Simulation summary

Pt<sub>5</sub>Cu [Amm2, orthorhombic] by SevenNet-l3i5 (machine-learned potential) → Debye characteristic temperature from elastic data 202.3 K
BiSbTe [Pnma, orthorhombic], same cell size and shape as BiAsTe by GGA-PBEsol → Debye characteristic temperature from elastic data 193.6 K
NbPt<sub>2</sub>Ni [I4/mmm, tetragonal] by r²SCAN → Debye characteristic temperature from elastic data 370.3 K
Nb2TaC2 [C2/c] by GGA-PBEsol → Debye characteristic temperature from elastic data 539.7 K
Ga<sub>3</sub>Al<sub>4</sub>As<sub>6</sub>Sb [Imm2, orthorhombic] by PET-MAD-S 1.6 (machine-learned potential) → Debye characteristic temperature from elastic data 338.1 K
ScInTe<sub>2</sub> [R-3m, rhombohedral] by r²SCAN → Debye characteristic temperature from elastic data 212.7 K
TaMo<sub>6</sub> [Fmmm, orthorhombic] by EAM (force field) → Debye characteristic temperature from elastic data 420.6 K
Cr<sub>3</sub>W<sub>6</sub>Re<sub>2</sub> [C2/m, monoclinic] by GGA-PBEsol → Debye characteristic temperature from elastic data 388.1 K
Ta2Nb3Pt [Cmmm] by HSE → Debye characteristic temperature from elastic data 286.4 K
La3AuO6 [P2/m] by r²SCAN → Debye characteristic temperature from elastic data 307.9 K
Ta<sub>2</sub>FeIr<sub>3</sub> [Cmmm, orthorhombic], same cell size and shape as V<sub>2</sub>FeIr<sub>3</sub> by r²SCAN → Debye characteristic temperature from elastic data 440.6 K
BeSiAs<sub>2</sub> [Amm2, orthorhombic] by r²SCAN → Debye characteristic temperature from elastic data 473.6 K